Computed values

Compound  Symmetry  Theory  Remark  E_f [eV/atom]
Cs4Te5Se  Cm  DFT-r2SCAN  -  -0.91
Sr2La2MgIn3  R3m  DFT-r2SCAN  -  -0.47
rhombohedral Hf2CSb  R-3m  rev-vdW-DF2  doubtful: it includes the strain energy of another functional's geometry  -0.75
monoclinic RbPt2Se2S  C2/m  PET-OMat-S+D3(BJ) (machine-learned potential)  -  -0.63